Calculated properties

amorphous HfO2 with 6.7 OH per nm², surface Hf atom (bonded to 6 O, and to N of the adsorbate; 3.2 Å below the adsorbate-free surface's top heavy atom) beside intact adsorbed SiMe3(NMe2), coverage 0.84 per nm² by PBEsol ΔSCF on r2SCAN+rVV10 geometries (remark: its lab check passed, but had no case like this; one small patch, and a learned potential made the glass; its calibration, in a metal, may not carry over; less sure for a transition metal in a compound) => Hf 4f7/2 XPS binding energy referred to the vacuum level of the surface before adsorption and calibrated to a single measured peak 20.43 eV